DFT results

| crystal | symmetry | case | theory | result | measured |
|---|---|---|---|---|---|
| ordered Ba₀.₅Sr₀.₅IrO₃ | #156 | - | DFT-r2SCAN | lattice constant a 5.695 Å; lattice constant c 5.175 Å; density 8.057 g/cm³; mean distance to the nearest neighbour 2.155 Å | - |
| famatinite (Cu₃SbS₄) | - | uniaxial [110] strain of +1.6% | DFT-r2SCAN | lattice constant a 5.413 Å; lattice constant c 10.63 Å; density 4.698 g/cm³; mean distance to the nearest neighbour 2.311 Å; shortest distance from S to its first shell of neighbours 2.290 Å; longest distance from S to its first shell of neighbours 2.448 Å | unstrained Cu3SbS4 (I-42m): a = 5.38 Å (298 K); unstrained Cu3SbS4 (famatinite, I-42m): density = 4.687 g/cm³ (298 K, mineral, pycnometric) |
| SnPt₂SSe₅ | #156 | under biaxial strain of -2.4% in the (0001) plane | HSE06+D3 | lattice constant a 3.619 Å; lattice constant c 17.55 Å; density 7.810 g/cm³; mean distance to the nearest neighbour 2.517 Å; shortest distance from Se to its first shell of neighbours 2.466 Å; longest distance from Se to its first shell of neighbours 2.651 Å | - |
| ordered Ta₀.₅Nb₀.₅Pd₃ | #11 | - | DFT-r2SCAN | lattice constant a 4.867 Å; lattice constant b 4.571 Å; lattice constant c 11.01 Å; density 12.37 g/cm³; mean distance to the nearest neighbour 2.748 Å; β of the conventional cell 90.00 ° | - |
| GaBN₂ | #156 | - | DFT-PBEsol | lattice constant a 2.873 Å; lattice constant c 4.784 Å; density 5.269 g/cm³; mean distance to the nearest neighbour 1.651 Å | - |
| molybdenum mononitride | #62 | uniaxial [001] strain of -0.8% | DFT-r2SCAN | lattice constant a 5.646 Å; lattice constant b 2.859 Å; lattice constant c 4.982 Å; density 9.082 g/cm³; mean distance to the nearest neighbour 2.151 Å; shortest distance from Mo to its first shell of neighbours 2.151 Å | unstrained MoN (phase not stated): density = 9180 kg/m³ |
| sodium hydrosulfide | #129 | - | HSE06+D3 | lattice constant a 5.318 Å; lattice constant c 4.062 Å; density 1.621 g/cm³; mean distance to the nearest neighbour 1.829 Å | NaHS (R-3m): density = 1.79 g/cm³ (given as specific gravity) |
| LaTi₂FeN | #123 | under an applied pressure of 3 GPa | DFT-PBEsol | lattice constant a 3.988 Å; lattice constant c 4.985 Å; density 6.377 g/cm³; mean distance to the nearest neighbour 2.259 Å; mean distance from the La site to its 2 nearest neighbours 2.492 Å | - |